We ran hybrid DFT (HSE06) on K₄LiCuAsBi [Cm] and found that its mean atomic volume is 32.6 Å^3/atom.
We ran MS0 on Ir₄MoHf₅ [P4/mmm] and found that its mean atomic volume is 17.1 Å^3/atom.